The etch step (*O)3Si(OH) + H2O(g) + NH3(g) → (*O)2Si(OH)2 + *OH + NH3(g) (H2O breaking the Si-O back bond, with NH3 as the proton's relay) on a-SiO<sub>2</sub> surface with OH coverage of 4.1 nm⁻² (initial d(Si-O) = 1.59, 1.62, 1.64, 1.65 Å at the reacting Si, 1.62 Å bond broken, cell area 1.45 nm²) was studied in RPBE//r2SCAN+rVV10 (remark: r2SCAN+rVV10 missed its lab check on barriers; one patch of a glass that a learned potential made; one site of one small amorphous model; the saddle covers only part of the step; the surface is metastable, as it has a lower form), where its activation barrier (from the adsorbed state) equals 1.47 eV, its transition-state energy (relative to the separated reactants) equals 0.50 eV and its reverse barrier (from the adsorbed products) equals 0.12 eV.
Within RPBE//r2SCAN+rVV10, the etch step (*Si)3SiF + HF(g) → (*Si)2SiF2 + *SiH (HF breaking the Si-Si back bond) on Si(111), with one F on each top Si atom (1.15 nm² cell) (remark: r2SCAN+rVV10 missed its lab check on barriers) is found to have an activation barrier (from the adsorbed state) of 1.76 eV, a transition-state energy (relative to the separated reactants) of 1.93 eV, a reverse barrier of 1.83 eV and an overall barrier (largest rise from any state to a later one) of 1.93 eV.